First-principles data

trigonal ordered Cd0.375Hg0.25Zn0.375S in P3m1, trigonal (uniaxial strain ε = -0.5% along [0001]) was studied in DFT (PBEsol), where its calculated smallest direct gap equals 0.568 eV.

Within rev-vdW-DF2, orthorhombic NaS2TaO7 in Cmcm, orthorhombic is found to have an energy of formation of -1.97 eV per atom.

Within v2-sregTM, rhombohedral VTi3Te6 in R-3, rhombohedral is found to have a net moment of 0.42 μB per atom.

trigonal ordered Mg0.25Hg0.75Se0.75Te0.25 in P3m1, trigonal (under biaxial strain of +3% in the (11-20) plane, other dimensions fixed) was studied in r2SCAN meta-GGA, where its mean distance to the nearest neighbour equals 2.719 Å, its shortest distance from Te to its first shell of neighbours equals 2.832 Å and its longest distance from Te to its first shell of neighbours equals 2.912 Å.

Within r2SCAN meta-GGA, LaMnSiN in P4/nmm (spins alternating (110) planes) is found to have a net moment of 0.00 μB per atom.

Within HSE06 hybrid DFT, orthorhombic ordered In0.4Al0.6As0.6Sb0.4 in Imm2, orthorhombic ((001)-plane biaxial strain: +1.5%) is found to have a calculated smallest direct gap of 1.025 eV, an energy relative to the unstrained cell of 3.326 meV/atom and a mean in-plane stress, positive in tension of 1.321 GPa.

hexagonal SnSc2N in P6_3/mmc, hexagonal was studied in PET-MAD-S 1.6 (machine-learned potential) (remark: without LO-TO splitting), where its top optical phonon equals 463 cm⁻¹.

orthorhombic ReNbZr2S8 in Imm2, orthorhombic was studied in BEEF-vdW, where its density of states within about 0.4 eV of the Fermi level equals 0.324 states/eV per atom.